monoclinic Ga8Te3Se3S2 (#6), neutral tellurium vacancy (V_Te) (site 2 of 3), 32-atom cell, chemical potentials of the pure elements | DFT-LDA (remark: doubtful: it includes the strain energy of another functional's geometry) | defect formation energy 2.41 eV
BiSb3Te6 (P1), neutral Sb vacancy (site 3 of 3), 30-atom cell, from the pure elements | PBE+D3(BJ) (remark: doubtful) | defect formation energy 1.70 eV
trigonal VMoS2Se2 (#156), neutral molybdenum vacancy (Vac_Mo), 24-atom cell, chemical potentials of the pure elements | DFT-LDA (remark: doubtful: it includes the strain energy of another functional's geometry) | defect formation energy 5.71 eV
chalcopyrite ZnSiAs2, neutral zinc-on-silicon antisite defect (Zn_Si), (001) biaxial strain ε = -1% (indexed on the ordered crystal's axes), 32 atoms per cell, elemental reference states | PET-OMat-S+D3(BJ) (machine-learned potential) | defect formation energy 0.89 eV
hexagonal La5Sb3 (#193), neutral interstitial hydrogen atom (H_i), 32-atom simulation cell, La-rich chemical potentials | GGA-PBEsol | defect formation energy -1.00 eV
monoclinic InGa2Al3N6 (#8), neutral aluminum vacancy (V_Al) (site 2 of 3), 36-atom cell, chemical potentials of the pure elements | GGA-PBEsol | defect formation energy 9.30 eV
tetragonal Sc2AlGaN4 (#123), neutral nitrogen vacancy (V_N) (next to 1 Al, 1 Ga and 4 Sc), 32-atom cell, chemical potentials of the pure elements | LAK (remark: doubtful: it includes the strain energy of another functional's geometry) | defect formation energy 3.47 eV
hexagonal Ta5Si3, neutral silicon-on-tantalum antisite defect (Si_Ta) (8-fold site), 32-atom simulation cell, Ta-rich chemical potentials | GGA-PBEsol (remark: doubtful: it includes the strain energy of another functional's geometry) | defect formation energy 3.01 eV
InGaAl2O6 (Cm), neutral O vacancy (next to 2 Al and 1 Ga), 30-atom cell, from the pure elements | GGA-PBE | defect formation energy 4.62 eV
trigonal HgSnNP (#156), neutral tin self-interstitial (Sn_i), 36-atom cell, chemical potentials of the pure elements | GGA-PBE (remark: doubtful) | defect formation energy 0.07 eV
GeSi4 (R3m), neutral Si interstitial, 40-atom cell, Si-rich | DFT-LDA (remark: doubtful: it includes the strain energy of another functional's geometry) | defect formation energy 3.12 eV
trigonal InGa5As5Sb (#156), neutral antimony-on-gallium antisite defect (Sb_Ga) (site 5 of 5), 36-atom cell, chemical potentials of the pure elements | PBE+D3(BJ) (remark: doubtful: it includes the strain energy of another functional's geometry) | defect formation energy 2.19 eV
cubic Ni2Si (#225), neutral silicon vacancy (V_Si), 24-atom simulation cell, Ni-rich chemical potentials | RPBE (remark: doubtful: it includes the strain energy of another functional's geometry) | defect formation energy 1.08 eV
rutile TiO2, neutral oxygen vacancy (V_O), -1% biaxial (001) strain, 48-atom supercell, O-rich conditions | GGA-PBEsol | defect formation energy 4.69 eV
trigonal GaAl2N3 (#156), neutral gallium-on-aluminum antisite defect (Ga_Al) (site 3 of 4), 48-atom cell, chemical potentials of the pure elements | MACE-MPA-0+D3(BJ) (machine-learned potential) | defect formation energy 1.86 eV
tetragonal Ga2Te5 (#87), neutral gallium vacancy (V_Ga), 28-atom simulation cell, Te-rich chemical potentials | GGA-PBEsol | defect formation energy 1.94 eV
triclinic Pb3SnTi2O9 (#1), neutral oxygen vacancy (V_O) (site 2 of 6), 45-atom cell, chemical potentials of the pure elements | GGA-PBE (remark: doubtful: it includes the strain energy of another functional's geometry) | defect formation energy 3.07 eV
trigonal GeBi4Te7 (#164), neutral tellurium self-interstitial (Te_i), 36-atom cell, chemical potentials of the pure elements | rVV10 (remark: doubtful) | defect formation energy 1.89 eV
MnZnO2 (P1), neutral Zn vacancy (site 1 of 2), 32-atom cell, from the pure elements | r²SCAN (remark: doubtful: it includes the strain energy of another functional's geometry) | defect formation energy 3.11 eV
trigonal Si2CGe (#156), neutral silicon vacancy (V_Si) (site 4 of 6), 36-atom cell, chemical potentials of the pure elements | DFT-LDA (remark: doubtful: it includes the strain energy of another functional's geometry) | defect formation energy -1.06 eV
hexagonal MoN (#194), neutral molybdenum vacancy (V_Mo) (site 1 of 2), 32-atom simulation cell, Mo-rich chemical potentials | GGA-PBE (remark: doubtful: it includes the strain energy of another functional's geometry) | defect formation energy 0.62 eV
tetragonal Sc3InAl2N6 (#99), neutral nitrogen self-interstitial (N_i), 48-atom cell, chemical potentials of the pure elements | PET-OMat-S (machine-learned potential) | defect formation energy 5.72 eV
triclinic SiO2 (#1), neutral oxygen vacancy (V_O) (site 4 of 8), 24-atom simulation cell, Si-rich chemical potentials | PET-OMAD-S+D3(BJ) (machine-learned potential) | defect formation energy 1.39 eV
tetragonal MnCoB2 (#119), neutral cobalt-on-manganese antisite defect (Co_Mn), 32-atom cell, chemical potentials of the pure elements | PET-OMat-S (machine-learned potential) | defect formation energy 0.52 eV